First-principles data

amorphous Si3N4 with 4.3 NH2 and 4.3 NH per nm², surface N atom (bonded to H and 2 Si, and to Hf of the adsorbate; donating an H bond to N; 2.1 Å below the adsorbate-free surface's top heavy atom) beside the adsorbed product of the step N-H* + Hf(NMe2)4 → N-Hf(NMe2)3* + HNMe2, coverage 0.86 per nm²
functional: r2SCAN ΔSCF on r2SCAN+rVV10 geometries
remark: its lab check passed, but had no case like this; one small patch, and a learned potential made the glass; the surface is metastable, as it has a lower form; the product may have lower forms
core-level N 1s binding energy (from the vacuum level of the adsorbate-free surface, calibrated to one measured line): 402.16 eV
core-level N 1s binding-energy shift (relative to the substrate's own line): 1.14 eV
initial-state part of the N 1s shift (relative to the substrate's own line): 1.18 eV
final-state (screening) part of the N 1s shift (relative to the substrate's own line): -0.04 eV

dried amorphous SiO2, with strained, exposed Si and 1.4 free OH per nm², N atom (bonded to H and 2 Si, and to Si of the surface) of intact adsorbed SiMe3(NHSiMe3), coverage 0.69 per nm²
functional: PBEsol ΔSCF on r2SCAN+rVV10 geometries
remark: its lab check passed, but had no case like this; one small patch, and a learned potential made the glass; the surface is metastable, as it has a lower form
core-level N 1s binding energy (from the vacuum level of the adsorbate-free surface, calibrated to one measured line): 405.33 eV